Calculated properties

Mg(10-10) on a GaF3(01-12) substrate | r²SCAN+rVV10 | smallest cross-interface atomic separation: 1.97 Å | interfacial dipole: -2.07 eV
film of Sc2S3(001) on Si(110), coincidence cell 4 | r²SCAN+rVV10 with HSE06 band edges | band offset VBM(Sc2S3) − VBM(Si): -1.65 eV | band offset CBM(Sc2S3) − CBM(Si): -0.838 eV
ZnAlAsSe (R3m) | r²SCAN+rVV10 | Wad on Ag(001) (r²SCAN+rVV10): 0.96 J/m² | interfacial energy γ with the silver (001) surface calculated using r2SCAN+rVV10: 1.08 J/m² | r2SCAN+rVV10 wetting ratio with Ag(001): 0.38
Mo2C(010) on a Ba4Sb2O(101) substrate | r²SCAN+rVV10 (remark: this method failed a lab check: work of separation) | work per unit area to separate the interface into two free surfaces: 1.65 J/m²
Ta5Ge3(211)/Th3N4(0001) interface | r²SCAN+rVV10 with HSE06 band edges (remark: this method failed a lab check: a barrier's change between two metals on one substrate) | φBn: 0.789 eV | φBp: 1.45 eV
Ti2O3(01-12) on a HfW2(100) substrate | r²SCAN+rVV10 | work per unit area to separate the interface into two free surfaces: 3.19 J/m² | smallest cross-interface atomic separation: 2.19 Å | ΔΦ (Ti2O3 relative to HfW2): -0.967 eV
HfSi2 on Ge(001) | DFT-r2SCAN | interface energy: 0.776 J/m²
CaSc2O4(001) on a MgSe2(100) substrate | r²SCAN+rVV10 | work per unit area to separate the interface into two free surfaces: 0.877 J/m² | smallest cross-interface atomic separation: 2.00 Å | interfacial dipole: -0.764 eV